DFT results

With DFT-PBEsol, we obtain for hexagonal AlZn2Y (P63/mmc, #194) a DOS within ~0.2 eV of EF of 0.223 states/eV per atom, an arithmetic mean of the Voigt and Reuss shear moduli of 46.87 GPa, a modulus of elasticity (Hill average) of 117.6 GPa, an elastic constant C11 of 149.3 GPa, an elastic constant C12 of 64.05 GPa and an elastic constant C13 of 52.04 GPa.